DFT results

r²SCAN gives VFePt2 [P4/mmm] a number of electrons in occupied 3d states per V atom of 3.9, a band center ε_3d − E_F of occupied V states of -2.01 eV, a number of electrons in occupied 3d states per Fe atom of 6.5, a band center ε_3d − E_F of occupied Fe states of -3.23 eV, a number of electrons in occupied 5d states per Pt atom of 8.9 and a band center ε_5d − E_F of occupied Pt states of -4.20 eV.
r²SCAN+U predicts that CuSn(SO4)2 [P-1] has a number of electrons in occupied 3d states per Cu atom of 9.2, an occupied Cu 3d band center relative to the valence band maximum of -3.19 eV, a number of electrons in occupied 5s states per Sn atom of 2.0, an occupied Sn 5s band center relative to the valence band maximum of -3.45 eV, a number of electrons in occupied 5p states per Sn atom of 0.8 and an occupied Sn 5p band center relative to the valence band maximum of -3.81 eV.
r²SCAN gives Fe2NiGa [I4/mmm] a number of electrons in occupied 3d states per Fe atom of 6.7, a band center ε_3d − E_F of occupied Fe states of -2.76 eV, a number of electrons in occupied 3d states per Ni atom of 8.9, a band center ε_3d − E_F of occupied Ni states of -2.03 eV, a number of electrons in occupied 4s states per Ga atom of 1.3 and a band center ε_4s − E_F of occupied Ga states of -7.59 eV.
r²SCAN predicts that LaTiNbIr2 [I-4m2] has a number of electrons in occupied 5d states per La atom of 2.2, a band center ε_5d − E_F of occupied La states of -2.35 eV, a number of electrons in occupied 4f states per La atom of 0.2, a band center ε_4f − E_F of occupied La states of -2.09 eV, a number of electrons in occupied 3d states per Ti atom of 2.8 and a band center ε_3d − E_F of occupied Ti states of -2.26 eV.